According to transition-state theory on HSE06-D3(BJ)//r²SCAN+rVV10, tricarbonyl(1,3-cyclohexadiene)ruthenium adsorbed on a full inhibitor layer of butylphosphonic acid (bound by BuPO3H2 + OH* → PC4H10O3* + H2O; 3.4 per nm²) on a-SiO2 with an OH site density of 4.1 sites/nm² (surface cell area 1.45 nm², p = 10 Pa) (remark: not checked against measurements; one patch of a glass that a learned potential made; the slab has a lower form; with estimated vibrations) has a log10 of the equilibrium fractional coverage by the intact molecule at 250 °C, ignoring reactions of -8.8.